Simulation summary

amorphous In-Ga-Zn oxide (In:Ga:Zn = 5:1:3), In atom (with a share of the trapped electrons; neighbours O at 2.16, 2.18, 2.23 and 2.28 Å; nearest metal Ga at 2.86 Å; 2.08 Å from the defect) at an O vacancy holding one H (charge -1; as H on metal; the missing O was bonded to 2 In, 1 Ga and 1 Zn; nearest metals Ga at 1.8 Å, In at 2.1 Å, In at 2.2 Å, Zn at 2.2 Å and In at 3.5 Å)
functional: r2SCAN ΔSCF
remark: not checked against measurements; a learned potential made the glass; it may ionize in a larger cell; metals trap two of the electrons, and in HSE06 such forms are almost never as stable as charge +1; without the cell's charged background, about 0.2 eV higher per unit of positive charge
In 3d chemical shift in binding energy, referenced to the average of all In sites in the defect-free film: -0.56 eV